Calculations on Cu4SnO5 in I4/m with SOGGA yield a calculated energy gap of 0.00 eV.
As measured, unstrained Cr2B (tetragonal, I4/mcm) has a band gap of 0 eV (metallic, no gap). Calculations on dichromium boride in I4/mcm, #140 ((001) plane strained biaxially by +2%) with N12-SX yield a calculated energy gap of 0.00 eV.
With HSE06, we obtain for Y2Ga3 in Cmcm a calculated energy gap of 0.00 eV.
Calculations on ordered CaMgSi0.75Ge0.25 in I4mm, #107 with HSE06 yield a calculated energy gap of 0.50 eV.